First-principles data

Crystal, Case, Method, Remark, Acid dissociation exponent at 25 °C
reaction [Y(C2HO4)(H2O)6]²⁺ + H2O = [Y(C2O4)(H2O)7]⁺ + H⁺ in water, "ligand, in any protonation state: oxalate", LC-ωPBE-D3(BJ)/SMD//B3LYP-D4 with no outer waters and a literature proton hydration energy, the same calculation in ωB97M-V/SMD missed its lab check; the method's mean absolute error on like measurements is 4.1 log units, 3.8